* gas-phase reaction Al(CH3)2Br → Al(CH2)Br + CH4: RPBE//PBE0-D3(BJ) (remark: the same calculation in ωB97M-V missed its lab check on main-group barriers) transition-state enthalpy relative to reactants at 298 K, one step 305.8 kJ mol⁻¹
* gas-phase reaction Sn(OMe)4 + HF → SnF(OMe)3 + MeOH: r2SCAN-D4//PBE0-D3(BJ) (remark: not checked against measurements; the saddle lies below the separated products; the reactants first form a complex; the barrier from the reactants' complex may be much higher) Δ‡H (one step, 298 K, from separated reactants) -52.1 kJ mol⁻¹
* the gas-phase reaction Al(CH3O)Cl2 → AlHCl2 + HCHO: optB88-vdW//PBE0-D3(BJ) (remark: the same calculation in ωB97M-V missed its lab check on main-group barriers; the saddle lies below the separated products) transition-state enthalpy relative to reactants at 298 K, one step 165.7 kJ mol⁻¹
* gas-phase reaction RuF6 + NH3 → RuF5(NH2) + HF: r2SCAN-D4//PBE0-D3(BJ) (remark: not checked against measurements; the functionals disagree widely; the reactants first form a complex; the barrier from the reactants' complex may be much higher) Δ‡H (one step, 298 K, from separated reactants) 24.4 kJ mol⁻¹
* vapor-phase H2 addition to MoO2I2 producing MoH(O)(OH)I2: PW6B95-D3(BJ)//ωB97X-D3(BJ) (remark: not checked against measurements) enthalpy barrier at 298 K with respect to the free reactants on the singlet potential energy surface 172.6 kJ mol⁻¹
* abstraction reaction InCl3 + H → InCl2 + HCl in the gas phase: PW6B95-D3(BJ)//ωB97X-D3(BJ) (remark: the same calculation in ωB97M-V missed its lab check on activation energies) enthalpy of the doublet transition state relative to the separated reactants at 298 K -6.4 kJ mol⁻¹
* gas-phase reaction Y(dmap)3 + H2O → Y(OH)(dmap)2 + Hdmap, dmap: 1-dimethylamino-2-propoxo: r2SCAN-D4//PBE0-D3(BJ) (remark: not checked against measurements; the saddle lies below the separated products; the reactants first form a complex; the barrier from the reactants' complex may be much higher) Δ‡H (one step, 298 K, from separated reactants) -62.8 kJ mol⁻¹
* gas-phase reaction GaH2(iPr) → GaH3 + propene: ωB97M(2)//PBE0-D3(BJ) (remark: the same calculation in ωB97M-V missed its lab check) HTS − H_reactants at 298 K, single step 134.5 kJ mol⁻¹
* gas-phase abstraction Ru(EtCp)(dmpd) + OH → Ru(CH3C(CH2)CHC(CH2)CH2)(EtCp) + H2O, dmpd: 2,4-dimethylpentadienyl: PBE0-D3(BJ)//ωB97X-D3(BJ) (remark: the same calculation in ωB97M-V missed its lab check on activation energies; part of the path wasn't followed, so the barrier may be higher) enthalpy of the doublet transition state relative to the separated reactants at 298 K -21.0 kJ mol⁻¹
* the gas-phase reaction Pt(MeCp)Me3 + HF → PtMe3F + MeCpH: r2SCAN-D4//PBE0-D3(BJ) (remark: not checked against measurements; the saddle lies below the separated products; the barrier from the reactants' complex may be much higher) Δ‡H (one step, 298 K, from separated reactants) 24.8 kJ mol⁻¹
* gas-phase reaction CoCp(CO) + Si(NH2)4 → CoH(NHSi(NH2)3)Cp(CO), second reactant: a molecular model of an amino group; surface modeled: silicon nitride: r2SCAN-D4//ωB97X-D3(BJ) (remark: not checked against measurements) activation enthalpy at 298 K relative to the separated reactants on the triplet surface 96.8 kJ mol⁻¹
* gas-phase reaction Ru(chd)(CO)2 + C6H5OH → RuH(OC6H5)(chd)(CO)2, second reactant: a molecular model of a phenolic hydroxyl; surface modeled: an oxidised carbon mask, or a resist; chd: 1,3-cyclohexadiene: ωB97M-V//ωB97X-D3(BJ) (remark: not checked against measurements) enthalpy barrier at 298 K with respect to the free reactants on the singlet potential energy surface 70.9 kJ mol⁻¹
* gas-phase reaction Si(NCO)4 + H2O → Si(NCO)3(OH) + HNCO: r2SCAN-D4//PBE0-D3(BJ) (remark: not checked against measurements; the barrier from the reactants' complex may be much higher) Δ‡H (one step, 298 K, from separated reactants) 94.2 kJ mol⁻¹
* gas-phase reaction Al(CH3CH(CH3)O)(N(CH3)2)2 → Al(CH3CH(CH2)O)(N(CH3)2) + HN(CH3)2: ωB97M(2)//PBE0-D3(BJ) (remark: the same calculation in ωB97M-V missed its lab check on main-group barriers; the saddle lies below the separated products) transition-state enthalpy relative to reactants at 298 K, one step 164.4 kJ mol⁻¹
* reaction of MoOF4 with HI to form MoOF3I and HF in the gas phase: ωB97M-V//ωB97X-D3(BJ) (remark: this method missed its lab check on activation energies; part of the path wasn't followed, so the barrier may be higher) enthalpy barrier at 298 K with respect to the free reactants on the singlet potential energy surface 58.1 kJ mol⁻¹
* gas-phase reaction GaCl2(NHiPr) → GaCl2(NH2) + propene: PBE0-D3(BJ) (remark: not checked against measurements) HTS − H_reactants at 298 K, single step 292.1 kJ mol⁻¹, entropy of activation at 298 K and 1 bar (one step) 6 J/(mol K)